| formula | space group | theory | result |
|---|---|---|---|
| tetragonal TiVSi | P4/nmm, No. 129 | RPA@r2SCAN | formation energy -0.63 eV per atom |
| post-perovskite CaPtO3 | - | DFT-r2SCAN | elastic Debye temperature 461.1 K |